{"formula": "FeNiGe2", "sg": "P6/mmm, hexagonal", "case": "1 + 1 superlattice", "xc": "PET-OMat-S (machine-learned potential)", "volume [Å³ per atom]": 14.4}
{"formula": "Pt3PdCoNiGe6", "sg": "Pm, monoclinic", "xc": "HSE", "mean density of states in a window of roughly ±0.4 eV centred on EF [states/eV per atom]": 0.143}
{"formula": "Fe3CoIn4", "sg": "P4/mmm", "xc": "GGA-PBEsol", "remark": "doubtful", "mean density of states in a window of roughly ±0.4 eV centred on EF [states/eV per atom]": 1.146, "spin polarisation of the electronic states near the Fermi level [%]": -53.01, "maximum spin magnetic moment on a single atom [Bohr magnetons]": 2.106}
{"formula": "Hf2NiCu3AlGa", "sg": "P3m1, trigonal", "case": "1 + 1 superlattice", "xc": "r²SCAN", "enthalpy of formation [eV/atom]": -0.41}
{"formula": "Mn4FeCoNi2", "sg": "Pmmm, orthorhombic", "case": "1 + 1 superlattice", "xc": "r²SCAN", "total magnetic moment per atom [μ_B/atom]": 2.15}
{"formula": "HfMn2AsP", "sg": "Pmmn, orthorhombic", "case": "2 + 2 superlattice", "xc": "GGA-PBEsol", "calculated Eg [eV]": 0.00}
{"formula": "BaLiAs", "sg": "Cmcm, orthorhombic", "xc": "DFT-LDA", "directional harmonic mean hole mass ⟨1/mh*⟩⁻¹ [mₑ]": 0.366}
{"formula": "BaSrCaMg", "sg": "Pm, monoclinic", "case": "2 + 2 superlattice", "xc": "GGA-PBEsol", "mean density of states in a window of roughly ±0.4 eV centred on EF [states/eV per atom]": 1.196, "G_Hill [GPa]": 5.59, "polycrystalline Young's modulus (Hill) [GPa]": 14.94, "Poisson's ratio νH in the Hill approximation": 0.335, "longitudinal sound velocity vl (polycrystalline) [km s⁻¹]": 2.833, "S-wave velocity of the polycrystalline material [km s⁻¹]": 1.410}
{"formula": "Ba3SrCa4Sn2Si2", "sg": "Pm, monoclinic", "case": "1 + 1 superlattice", "xc": "r²SCAN", "volume [Å³ per atom]": 34.9}
{"formula": "MgCdGe2P4", "sg": "R3m, rhombohedral", "case": "1 + 1 superlattice", "xc": "PET-MAD-S 1.6 (machine-learned potential)", "G_Hill [GPa]": 24.34, "polycrystalline Young's modulus (Hill) [GPa]": 64.33, "C11 [GPa]": 90.20, "C12 [GPa]": 47.78, "C13 [GPa]": 36.74, "C33 [GPa]": 119.4}
{"formula": "Ba2PtCuSb2", "sg": "P-6m2", "xc": "PET-MAD-S 1.6 (machine-learned potential)", "enthalpy of formation [eV/atom]": -0.98}
{"formula": "gallium selenide (GaSe)", "case": "isolated sheet", "xc": "MVS", "calculated smallest direct gap [eV]": 3.203}
{"formula": "SnAt2", "case": "isolated sheet, two layers, turned 180°, At over Sn", "xc": "MGGAC", "IP [eV]": 5.61}
{"formula": "Ba2BiSbO6", "sg": "Cm, monoclinic", "case": "2 + 2 superlattice", "xc": "GGA-PBEsol", "electron band mass [mₑ]": 0.25}
{"formula": "Th2SnPbS6", "sg": "Pm, monoclinic", "case": "1 + 1 superlattice", "xc": "HSE", "enthalpy of formation [eV/atom]": -1.48}
{"formula": "Pt4Ag2InGa", "sg": "P4/mmm, tetragonal", "case": "2 + 2 superlattice", "xc": "MACE-MPA-0 (machine-learned potential)", "enthalpy of formation [eV/atom]": -0.31}
{"formula": "SrCaRh2O2", "sg": "P-4m2, tetragonal", "case": "1 + 1 superlattice", "xc": "SevenNet-l3i5 (machine-learned potential)", "enthalpy of formation [eV/atom]": -1.16}
{"formula": "YNi4In", "sg": "F-43m", "xc": "r²SCAN", "enthalpy of formation [eV/atom]": -0.38}
{"formula": "TaSbRh6", "sg": "P4/mmm, tetragonal", "case": "1 + 1 superlattice", "xc": "r²SCAN", "volume [Å³ per atom]": 14.8}
{"formula": "Hf2ZrScNb4", "sg": "Cmm2, orthorhombic", "case": "2 + 2 superlattice", "xc": "GGA-PBEsol", "volume [Å³ per atom]": 19.6}
{"formula": "CsNaZn2AsP", "sg": "Pm, monoclinic", "case": "2 + 2 superlattice", "xc": "PET-OMat-S (machine-learned potential)", "G_Hill [GPa]": 13.70, "polycrystalline Young's modulus (Hill) [GPa]": 34.24, "Poisson's ratio νH in the Hill approximation": 0.249, "longitudinal sound velocity vl (polycrystalline) [km s⁻¹]": 3.143, "S-wave velocity of the polycrystalline material [km s⁻¹]": 1.817, "θD^el [K]": 202.2}
{"formula": "HfNbSe2Te2", "sg": "P3m1, trigonal", "xc": "HSE", "mean density of states in a window of roughly ±0.4 eV centred on EF [states/eV per atom]": 0.366}
{"formula": "post-perovskite magnesium metagermanate", "xc": "mBJ", "directional harmonic mean hole mass ⟨1/mh*⟩⁻¹ [mₑ]": 1.769}
{"formula": "boron monoselenide (BSe)", "case": "isolated sheet", "xc": "HISS", "calculated Eg [eV]": 3.88}
{"formula": "Sr2MnZnO2SeS", "sg": "P3m1, trigonal", "case": "1 + 1 superlattice", "xc": "HSE", "remark": "doubtful: the result may have an error that comes from the set-up or the analysis", "strong-absorption onset (α = 10 μm⁻¹) [eV]": 4.419}
{"formula": "Sc2AlGaN4", "sg": "Pm, monoclinic", "case": "1 + 1 superlattice", "xc": "r²SCAN", "enthalpy of formation [eV/atom]": -1.50}
{"formula": "CoSiGe", "sg": "P4/nbm, tetragonal", "case": "2 + 2 superlattice", "xc": "GGA-PBEsol", "volume [Å³ per atom]": 12.7}
{"formula": "Cu4Sn2BiSb", "sg": "P-6m2, hexagonal", "case": "1 + 1 superlattice", "xc": "GGA-PBEsol", "calculated Eg [eV]": 0.00}
{"formula": "Ti2TaNb", "sg": "P21/m, monoclinic", "case": "2 + 2 superlattice", "xc": "r²SCAN", "volume [Å³ per atom]": 17.6}
{"formula": "Pt2Ge2TeSe", "sg": "P21, monoclinic", "case": "4 + 4 superlattice", "xc": "HSE", "volume [Å³ per atom]": 19.4}
{"formula": "HfCo4Zn", "sg": "F-43m, cubic", "xc": "HSE03", "remark": "doubtful", "total magnetic moment per atom [μ_B/atom]": 1.08}
{"formula": "BaSrCu2Ge4", "sg": "C2/m", "case": "2 + 2 superlattice", "xc": "PET-MAD-S 1.6 (machine-learned potential)", "G_Hill [GPa]": 40.54, "polycrystalline Young's modulus (Hill) [GPa]": 100.9, "Poisson's ratio νH in the Hill approximation": 0.245, "longitudinal sound velocity vl (polycrystalline) [km s⁻¹]": 4.404, "S-wave velocity of the polycrystalline material [km s⁻¹]": 2.560, "θD^el [K]": 303.8}